crystal, space group, method, remark, magnetic moment [μB/atom]
Ho5Tl3, P63/mcm, DFT-PBEsol, 4f moments left out, 0.00